Calculated properties

| formula | space group | case | method | remark | formation energy [eV] |
|---|---|---|---|---|---|
| Cd$_2$HgZnS$_4$ | Pmm2 | V$_{Cd}^{0}$ center, relative to the pure elements, supercell of 32 atoms | DFT (PBEsol) | - | 3.65 |
| HfZr$_5$NbN$_7$ | R3m | Hf$_{Zr}^{0}$ center (site 4 of 5), relative to the pure elements, supercell of 42 atoms | r2SCAN+SOC | doubtful: it includes the strain energy of another functional's geometry | 0.09 |
| TiV$_2$NiSi$_2$ | R$\bar{3}$m | Vac$_{Ti}^{0}$ center, relative to the pure elements, supercell of 24 atoms | r2SCAN meta-GGA | - | 4.13 |
| MgMoO$_4$ | Cmcm | O$_{i}^{0}$ center, relative to the pure elements, supercell of 36 atoms | HSE06 hybrid DFT | - | 1.52 |
| Ba$_2$IrCu | R3m | V$_{Ir}^{0}$ center, relative to the pure elements, supercell of 28 atoms | DFT-LDA | doubtful: it includes the strain energy of another functional's geometry | 0.74 |
| ordered Zr$_{0.25}$Ti$_{0.75}$Fe | P4/mmm | Zr$_{Ti}^{0}$ center (site 2 of 3), relative to the pure elements, supercell of 32 atoms | HSE06 hybrid DFT | doubtful: it includes the strain energy of another functional's geometry | 0.62 |
| In$_2$Ga$_3$As$_3$Sb$_2$ | Cm | Ga$_{In}^{0}$ center, relative to the pure elements, supercell of 30 atoms | PET-OMAD-S (machine-learned potential) | - | -0.18 |
| PtPdIn | C2/m | Pt$_{Pd}^{0}$ center, relative to the pure elements, supercell of 36 atoms | r2SCAN+SOC | doubtful: it includes the strain energy of another functional's geometry | 0.21 |
| Mg$_2$La | P6$_3$/mmc | La$_{Mg}^{0}$ center (site 2 of 2), 36-atom simulation cell, La-rich chemical potentials | rSCAN | doubtful: it includes the strain energy of another functional's geometry | 0.31 |
| AgNi$_5$Te$_8$ | I$\bar{4}$m2 | V$_{Ni}^{0}$ center (6-fold site), relative to the pure elements, supercell of 28 atoms | DFT (PBEsol) | - | 1.27 |
| Zr$_8$In$_2$C$_3$N$_3$ | P$\bar{3}$m1 | V$_{C}^{0}$ center (site 2 of 2), relative to the pure elements, supercell of 48 atoms | SevenNet-l3i5 (machine-learned potential) | - | 1.86 |
| Ga$_3$BNP$_3$ | Amm2 | V$_{Ga}^{0}$ center (next to 1 N), relative to the pure elements, supercell of 32 atoms | rev-vdW-DF2 | doubtful: it includes the strain energy of another functional's geometry | 3.07 |
| Y4Rh3Pd | P4/mmm | neutral Rh-on-Pd antisite, 32-atom cell, from the pure elements | TM | doubtful: it includes the strain energy of another functional's geometry | 0.07 |
| FrNiBr$_3$ | P6$_3$/mmc | V$_{Ni}^{0}$ center, relative to the pure elements, supercell of 30 atoms | r2SCAN meta-GGA | - | 3.27 |
| Ba$_2$HfS$_4$ | P2$_1$/m | Hf$_{Ba}^{0}$ center (6-fold site), relative to the pure elements, supercell of 28 atoms | SevenNet-0 (machine-learned potential) | - | 2.09 |
| AsNbO$_4$ | Pc | As$_{Nb}^{0}$ center, relative to the pure elements, supercell of 24 atoms | MS-PBEl | doubtful: it includes the strain energy of another functional's geometry | 6.27 |